Simulation summary

formula, space group, system, functional, hole effective mass (harmonic mean over directions) [mₑ], strain energy per atom [meV atom⁻¹], average of the two in-plane principal stresses (tension taken as positive) [GPa]
Si₂P₂O, "Cmc2₁, orthorhombic", +2% (001) biaxial strain, PBE+D4, 0.745, 5.264, 2.457